6L WS2 with layer sequence AbA–BcB–CaC–BcB–CaC–BcB (bottom to top), sites lettered from the bottom, anions in capitals | rev-vdW-DF2 (remark: not checked against measurements) | lattice constant set equal to that of the freestanding monolayer 3.170 angstrom | change in electrostatic potential from the bottom vacuum to the top vacuum -61.0 mV | out-of-plane dipole moment per unit area P_2D (positive upward) -0.540 pC/m
a bilayer of GaSe-type Ga2SSe (S-Ga-Ga-Se from the bottom) on GaSe-type Ga2SSe (Se-Ga-Ga-S from the bottom) sliding from AbbA BaaB to AbbA CbbC stacking, sites lettered from the bottom, anions in capitals | optB86b-vdW (remark: not checked against measurements) | lattice constant set equal to that of the freestanding monolayer 3.684 angstrom